Computed values

According to PBE, Sr₂RuNbO₆ [P4/mmm, #123] (+1.6% (110) biaxial strain) has a (110) out-of-plane strain of -1.267 %.
According to AM05, Fe7Si4 [P-6m2] (on the lattice of Fe7Ge4) has a net magnetic moment μ of 1.10 μ_B/atom.
According to LDA, Hf3Si3N8 [R3] has a calculated minimum direct band gap of 2.645 eV.
According to PBE, Al₂PAs [R3m, #160] has an isotropic aggregate VS of 3.798 km s⁻¹ and a ΘD (elastic) of 447.0 K.